First-principles data

Within LDA, Mo2N (dimolybdenum nitride) (#166) is found to have a density of states within about 0.2 eV of the Fermi level of 0.572 states/eV per atom and a mean Fermi velocity of 4.077 10⁵ m/s.
NbOF2 (#123) was studied in PBEsol, where its density of states within about 0.2 eV of the Fermi level equals 0.459 states/eV per atom and its mean Fermi velocity equals 4.406 10⁵ m/s.
Co5Ge2Si3 (#123) was studied in rev-vdW-DF2, where its density of states within about 0.2 eV of the Fermi level equals 0.661 states/eV per atom, its spin polarisation near the Fermi level equals -24.73 % and its largest spin moment on one atom equals 0.517 μB.
W7Cr (#12) was studied in r2SCAN, where its density of states within about 0.2 eV of the Fermi level equals 0.451 states/eV per atom.
LiZn (#221) was studied in RPBE, where its density of states within about 0.2 eV of the Fermi level equals 0.321 states/eV per atom, its mean Fermi velocity equals 10.94 10⁵ m/s and its shear modulus (Hill average) equals 24.97 GPa.
Within SCAN, CsCu4As3 (#123) is found to have a density of states within about 0.2 eV of the Fermi level of 0.477 states/eV per atom.
Within PBE, cubic perovskite CaNbO3 (remark: doubtful) is found to have a density of states within about 0.2 eV of the Fermi level of 0.238 states/eV per atom.
ScCu2 (#191) (under 3 GPa) was studied in vdW-DF-cx, where its density of states within about 0.2 eV of the Fermi level equals 0.714 states/eV per atom and its mean Fermi velocity equals 4.545 10⁵ m/s.